Cd₃ZnSeTe₃ (R3m)
functional: HSE06
computed band gap: 1.30 eV

half-Heusler CoNbSb
functional: HSE06
computed band gap: 0.00 eV

CsRbNa₂Ti₂O₆ (Amm2)
functional: HSE06
computed band gap: 5.17 eV

In₄PBi₃ (P4̄3m)
functional: r2SCAN
computed band gap: 0.00 eV